Compound	Symmetry	Case	Functional	Remark	Result
Ga₃InP₃As	Pm, #6	-	PET-OMat-S (machine-learned potential)	-	volume 22.9 Å³/atom
CSi7	C2/m	(100) surface, 3.7 Å film	HSE06 hybrid DFT	doubtful	work function Φ 4.82 eV
BaIn2Ga	Amm2	(010) surface, 10.1 Å film	r2SCAN+SOC	-	work function Φ 3.50 eV
Ta-Nb-Mo compound TaNb₂Mo₃	Cmm2, #35	Zr_Ta center, 1 in 4	r2SCAN+SOC	doubtful: it includes the strain energy of another functional's geometry	substitution energy 0.74 eV
Au-Cu-Sn-Bi compound AuCu₅Sn₄Bi₂	P3m1, #156	Sb_Bi center (next to 6 Cu), 1 in 6	r2SCAN meta-GGA	-	substitution energy -0.32 eV
Cu3GeO4	Pmn21	-	HSE06 hybrid DFT	doubtful: it includes the strain energy of another functional's geometry	formation energy from the elements -0.88 eV atom⁻¹
CoIn8	P31m	-	r2SCAN+rVV10+SOC	-	DOS near EF (about ±0.4 eV) 0.460 states/eV per atom
HgZn₃Te₄ (mercury zinc telluride)	Cm, #8	(010) slab, 10.9 Å film	PBEsol+D3(BJ)	-	conduction band minimum below the vacuum level 3.71 eV
BiY₄As₂Se	P2/m, #10	V_As (q = 0) center (site 2 of 2), 32-atom cell	DFT (PBEsol)	-	DOS near EF (about ±0.4 eV) 0.313 states/eV per atom
CoPdO₃ (cobalt palladium oxide)	R-3, #148	V_O (q = 0) center, 40-atom cell, from the pure elements	SCAN+rVV10	doubtful: it includes the strain energy of another functional's geometry	E_f 2.14 eV
CsRhSe₂ (cesium rhodium selenide)	P-3m1, #164	(11-20) slab, 7.7 Å film	HSE06 hybrid DFT	-	conduction band minimum below the vacuum level 2.31 eV
TiCsO₆I	P312, #149	Csᵢ (q = 0) center, 27-atom cell, from the pure elements	r2SCAN+D3(BJ)	-	E_f -1.41 eV
NbW₃Se₈ (niobium tungsten selenide)	Pmm2, #25	Cl_Se center (site 2 of 4), 1 in 16	PET-MAD-S 1.6 (machine-learned potential)	doubtful: it includes the strain energy of another functional's geometry	substitution energy 0.43 eV
Nb-W-Mo compound NbW₃Mo₆	P2₁/m, #11	(010) slab, 6.7 Å film	HSE12s	doubtful: it includes the strain energy of another functional's geometry	surface energy γ 3.55 J/m^2
Hf2Si	I4/mcm	Cu substituting for Hf, 6.25% Cu	HSE06 hybrid DFT	-	DOS near EF (about ±0.4 eV) 0.438 states/eV per atom
TaCs₂OCl₅	I4mm, #107	-	r2SCAN meta-GGA	-	lattice constant a 7.105 Å; unit cell dimension c 10.85 Å
Sn₃HfS₄Se₄	Cm, #8	freestanding sheet, 2 layers	TM	-	E_vac − E_VBM 6.27 eV
Ni-In-Sn compound Ni₉In₂Sn	P4/mmm, #123	Zn_Ni center (site 1 of 4), 1 in 36	r2SCAN meta-GGA	-	lattice constant a 3.720 Å; unit cell dimension c 11.00 Å; average distance from the dopant site to its 12 nearest neighbors 2.628 Å; lattice volume change on a per-atom basis 0.522 %
Ca2Rh6B	Fm-3m	-	r2SCAN meta-GGA	-	formation energy from the elements -0.37 eV atom⁻¹
K₄HClBr₂	P2/m, #10	O_Cl center, 1 in 4	rMS-RPBEl	doubtful: differences from other cells or methods may come from unequal k-meshes, smearings or other settings	maximum atom-resolved spin moment 0.741 μB
MoIr2Al	P4/mmm	(110) surface, 4.0 Å film	DFT (PBEsol)	-	DOS near EF (about ±0.2 eV) 0.941 states/eV per atom
orthorhombic perovskite calcium titanate(001) surface	-	5.3 Å film	rigid-ion Morse (force field)	doubtful	surface energy γ 1.51 J/m^2
Cu₂Cs₂SSe(010) surface	Amm2, #38	8.0 Å film	HSE06 hybrid DFT	-	E_vac − E_VBM 3.46 eV
SnHgSe₂ (tin mercury selenide)	R3m, #160	-	DFT-LDA	-	bulk modulus B0 28 GPa
CrB-type NbB	Cmcm	Al substituting for B, 1 in 14	r2SCAN meta-GGA	-	DOS near EF (about ±0.4 eV) 0.238 states/eV per atom
Fe3Pt4Ni	Pmma	Mn substituting for Fe (site 2 of 3), 1 in 12	r2SCAN+rVV10	-	spin polarization near the Fermi level -45.90 %; total magnetization of the cell 48.8 μB; maximum atom-resolved spin moment 4.000 μB
V-Mo compound V₃Mo	Fm-3m, #225	Vac_Mo (q = 0) center, 32-atom cell, V-rich	DFT-LDA	doubtful: it includes the strain energy of another functional's geometry	E_f 3.77 eV
Sc-Cu-In compound Sc₂Cu₂In	P4/mbm, #127	(100) slab, 3.6 Å film	HSE06 hybrid DFT	-	calculated E_gap 0.00 eV
Pd₃Se₂ (palladium selenide)	R32, #155	(0001) slab, 10.4 Å film	DFT (PBEsol)	-	mean nearest-neighbor separation 2.481 Å; slab thickness between the outermost nuclei 8.749 Å; minimum atomic pair distance r_min 2.427 Å
WVS₄ (tungsten vanadium sulfide)	P-3m1, #164	Cr_V center, 1 in 6	r2SCAN+rVV10	-	DOS near EF (about ±0.4 eV) 0.178 states/eV per atom; spin polarization near the Fermi level -61.16 %; total magnetization of the cell 4.858 μB; maximum atom-resolved spin moment 2.031 μB
Ba-Au-Ga-Al compound BaAu₂GaAl	I-4m2, #119	Hᵢ (q = 0) center, 25-atom cell, from the pure elements	r2SCAN+SOC	doubtful: it includes the strain energy of another functional's geometry	E_f -0.25 eV
La2Pt3Al4Sn	P-4m2	-	r2SCAN-L	-	DOS near EF (about ±0.4 eV) 0.584 states/eV per atom